First-principles data

Mn segregant at the O-terminated Ir(111)/SiO2(0001) coincidence interface (SiO2 as α-quartz), one solute atom per 0.83 nm², matched at 13:4 surface cells, rotated by 13.9°, SiO2 strained by -0.4% and -0.4% | RPBE (remark: the same calculation in r2SCAN missed its lab check; an idealized interface, with no sites tried inside the SiO2; the partner has distorted; a lower, rearranged form isn't counted; the fracture surfaces are metastable; the bare oxygen-rich face may have a lower form) | Rice-Wang change in the work of separation per solute atom (negative if embrittling) (solute on the Ir fracture surface): 0.67 eV
Si(110) slab with H atoms on the remaining surface sites, band of the As-H stretch of AsH2 bonded to Si (one mode per cell) at the reacting site after the step AsH3(g) → AsH2* + H* (at two bonded surface atoms (bare Si and bare Si)), 1.3 nm² cell | r2SCAN+rVV10 (remark: the product may have lower forms) | mean length of the stretching bonds: 1.515 Å | Cartesian force constant between the bond's two atoms (along the bond): 17.1 eV/Å²
GaInO4Zn [P2/m, no. 10], lithium incorporated on the zinc sublattice, with its cations ordered, net spin 1 μB at charge 0 and 0 μB at charge -1 | HSE06 (remark: the carrier changes its orbital on the way; such barriers missed their lab check, and real ones can be far lower) | classical capture barrier from the configuration-coordinate curves (electron capture at charge 0): 0.28 eV
fragmentation of HfO into hafnium and oxygen atoms in the vapor phase | r2SCAN-D4//ωB97X-D3(BJ) (remark: not checked against measurements; includes a large, rough spin-orbit shift; an atom's spin-orbit lowering may be too small) | bond dissociation energy at 0 K: 8.23 eV
SF6 on Ru(0001)-(1×1)-H with H in fcc hollow sites, coverage 0.99 per nm², intact | r2SCAN+rVV10 (remark: not checked against measurements) | adsorption energy (negative if bound): -0.27 eV
ordered In0.125Al0.875N [Cm, no. 8], nickel incorporated on the indium sublattice, an ordered alloy | r²SCAN | unpaired electrons (charge +2): 1 | unpaired electrons (charge +1): 2 | unpaired electrons (charge 0): 3 | unpaired electrons (charge -1): 2 | local moment on the Ni atom (charge +2, in its PAW sphere): 0.69 μB | local moment on the Ni atom (charge +1, in its PAW sphere): 1.29 μB
OH-terminated α-cristobalite SiO2(101) bearing 4.9 single Si–OH groups per square nanometer, C atom (in C16H36MgN4; bonded to 2 N and C; one of 2 alike) of reacted bis(N,N'-diisopropylacetamidinato)magnesium (turned into C16H36MgN4 (with H2 from the slab, on O)), coverage 0.61 per nm² | r2SCAN+rVV10 (remark: other products may be lower) | shortest bond length C-N: 1.32 Å | longest bond length C-N: 1.34 Å | bond length C-C: 1.50 Å | height above the adsorbate-free surface's top heavy atom: 2.5 Å
polar orthorhombic Hf0.5Zr0.5O2 (space group Pca2_1) with 6.25% of the cations replaced by Ca and 6.25% by W, stress-free, one quasi-random Hf14Zr14Ca2W2O64 cell | LDA (remark: not checked against measurements) | Hill bulk modulus: 217 GPa | Hill shear modulus: 107 GPa
bare TiN(100) surface, RuO4 adsorbed on a full inhibitor layer of butylphosphonic acid (bound by BuPO3H2 → PC4H10O3* + ½ H2; 5.6 per nm²), 1.78 nm² cell | rev-vdW-DF2//r2SCAN+rVV10 (remark: not checked against measurements; its electronic state is in doubt; the adsorbed precursor is ionized, so this holds only at about one per cell) | molecular adsorption energy (negative if bound): -0.66 eV
Rh [Fm-3m], free-standing 0.81 nm diameter [110] nanowire, 10 atoms per repeat | RPBE on rescaled r2SCAN geometries (remark: not checked against measurements) | excess energy over the bulk crystal (0 K): 0.940 eV/atom | excess energy per nominal surface area (0 K): 2.15 J/m²
Al3Lu [Pm-3m, no. 221], nitrogen interstitial | PBEsol + defect scattering theory (remark: not checked against measurements) | residual resistivity in the dilute limit: 14.8 μΩ cm per at.%
corundum (Al2O3), nickel incorporated on the aluminum sublattice, charge -1, 2 unpaired electrons, no free-carrier scattering, 1e20 defects/cm³, averaged over directions | PBEsol (partly with r2SCAN force constants) + T-matrix and Boltzmann transport (remark: the same calculation in r2SCAN missed its lab check on dopants that give free carriers; the defect's scattering is probably a little low; leaves out scattering by the defect's spin or reorientation) | lattice thermal conductivity at 300 K (with only the defect's force-constant change): 34.5 W/(m K)
dissociative attachment reaction e⁻ + [ZnCl2]2(g) → ZnCl2⁻(g) + ZnCl2(g) | ωB97M-V//ωB97X-D3(BJ) (remark: not checked against measurements) | thermochemical threshold energy at 0 K: -0.21 eV
a-In–Ga–Zn–O with cation ratio In:Ga:Zn = 2:1:1, Zn atom (bonded to 4 O; to 5 O without the defect; 2.02 Å from the defect) at an O vacancy (charge 0; the missing O was bonded to 1 In, 1 Ga and 1 Zn; nearest metals Ga at 1.4 Å, In at 1.8 Å, Zn at 2.0 Å, In at 3.6 Å and In at 3.8 Å) | LAK on r2SCAN geometries (remark: such values missed their lab check; a learned potential made the glass; the sign means little, as η is near 1) | quadrupole coupling C_Q of ⁶⁷Zn: -17.2 MHz
hydroxylated monoclinic HfO2(-111), with 2.3 terminal OH and 2.3 bridging OH per nm², band of the bend of OH bonded to two Hf (mixed with the Hf-O stretch of OH bonded to two Hf; the 4th highest in wavenumber of 5 such; one mode per cell) at the reacting site after the step (O)2HfCl2* + H2O → (O)2HfCl(OH)* + HCl (earlier: HfCl4 binds at O-H and loses Cl as HCl, then the grafted group loses Cl as HCl to another O-H), 1.3 nm² cell | r2SCAN+rVV10 (remark: such values missed their lab check in r2SCAN+rVV10; the product may have lower forms; less sure, as it couples to atoms that were held) | harmonic wavenumber: 624 cm-1
the reaction CH2CHCH2* → CH2CH* + CH2* on Si-terminated NiSi2(111) | rev-vdW-DF2 (remark: not checked against measurements) | reaction energy (each species adsorbed separately): 0.81 eV
Sr_Zn at the 180° (21-30) domain wall in wurtzite ZnO, an IDB* with a kink every 2½ cells, whose step moves those kinks, charge 0, one defect per 89 Å² of wall | PBEsol on r2SCAN+rVV10 geometries (remark: not checked against measurements) | binding energy to the wall (positive if they attract): 0.118 eV | size of its energy difference between the two domains: 0.000 eV
single Mo atom on suspended 1H-MoS2 monolayer with three S-column vacancies surrounding a single ring | r2SCAN+rVV10 (remark: this method missed its lab check) | binding energy (at its deepest site, against the free atom, positive if bound): 5.38 eV | energy relative to the free atom (at the transition state for passing through): -3.47 eV | energy relative to bulk Mo (at its deepest site): 0.61 eV | energy relative to bulk Mo (at the transition state for passing through): 2.52 eV | energy relative to an adatom on the pristine sheet (at its deepest site): -4.20 eV | energy relative to an adatom on the pristine sheet (at the transition state for passing through): -2.29 eV
gas-phase dissociative electron attachment e⁻ + Ni(CO)3(NMe3) → Ni(CO)3⁻ + NMe3 | ωB97M-V//ωB97X-D3(BJ) (remark: not checked against measurements) | thermochemical threshold energy at 0 K: -0.20 eV
breaking of the In-As bond in a cluster model of InAs, In(OH)2(H2O)-AsH2, on reaction with HCl in the aqueous phase, 3 further explicit waters, etchant at 1 mol/L, its parts already together, a path on which the metal first binds the new group | ωB97M-V/SMD//B3LYP-D4 (remark: this method missed its lab check; includes the metal's uptake of water; the metal may hold too few waters) | Gibbs energy of the reactant complex relative to the separated reactants (25 °C): -55.3 kJ/mol | Gibbs energy of the first transition state relative to the separated reactants (In-Cl forms, 25 °C): -39.1 kJ/mol | Gibbs energy of the first intermediate relative to the separated reactants (with the bond whole and a new group other than water on the metal, 25 °C): -75.8 kJ/mol | Gibbs energy of the second transition state relative to the separated reactants (H transfer, 25 °C): 26.5 kJ/mol | Gibbs energy of the second intermediate relative to the separated reactants (with the bond whole and a new group other than water on the metal, 25 °C): -25.0 kJ/mol | Gibbs energy of the third transition state relative to the separated reactants (In-As breaks, 25 °C): -12.4 kJ/mol
intermediate in the aqueous cleavage of the Si-Br bond of SiH(SiH3)2-Br (a cluster model of silicon after a halogen's etch) by HF2⁻, 3 further explicit waters, etchant at 1 mol/L, associative path; at this point: adduct | ωB97M-V/SMD//B3LYP-D4 | Si-Br Wiberg bond order (bond to the leaving group): 0.30 | intrinsic atomic orbital charge on the central Si: 0.60 e | intrinsic atomic orbital charge on the leaving Br: -0.71 e | Si-F Wiberg bond order (new bond): 0.44
amorphous In-Ga-Zn oxide (In:Ga:Zn = 3:1:1), Ga atom (with a share of the trapped electrons; neighbours O at 1.87, 1.94 and 2.11 Å; nearest metal Zn at 2.33 Å; 1.09 Å from the defect) at an O vacancy holding one H (charge -1; as H on metal; the missing O was bonded to 2 In and 1 Zn; nearest metals Ga at 1.1 Å, Zn at 1.8 Å, Zn at 2.0 Å, In at 3.3 Å and Zn at 3.4 Å) | LAK ΔSCF on r2SCAN geometries (remark: not checked against measurements; a learned potential made the glass; it may ionize in a larger cell; metals trap two of the electrons, and in HSE06 such forms are almost never as stable as charge +1; without the cell's charged background, about 0.2 eV higher per unit of positive charge) | core-level Ga 2p binding-energy shift (relative to its element's mean in the defect-free film): -0.32 eV
amorphous oxide of In and Ga in the atomic ratio 1:2, O atom (bonded to 2 In and 2 Ga; 3.51 Å from the defect) at interstitial H (charge -1; as a hydroxyl; nearest metals In at 2.4 Å, In at 2.7 Å, In at 2.7 Å, In at 2.8 Å and In at 3.0 Å) | r²SCAN (remark: such values missed their lab check; a learned potential made the glass; it may ionize in a larger cell; metals trap two of the electrons, and in HSE06 such forms are almost never as stable as charge +1; includes a lasting rearrangement of the glass) | quadrupole coupling C_Q of ¹⁷O: 1.67 MHz | field-gradient asymmetry η: 0.43
free-standing 2H-MoSe2 monolayer with an adsorbed F atom | HSE06 (remark: not checked against measurements) | binding energy of the free neutral atom to the sheet (positive if bound): 1.25 eV